First-principles data

1. ordered GaTe₀.₅Se₀.₅, two-dimensional crystal: r2SCAN (remark: doubtful: it includes the strain energy of another functional's geometry) mixing energy relative to isostructural GaSe and GaTe sheets 9.936 meV atom⁻¹
2. Ga3TeSe2, sheet: r2SCAN (remark: doubtful: it includes the strain energy of another functional's geometry) mixing energy relative to isostructural GaSe and GaTe sheets 6.670 meV atom⁻¹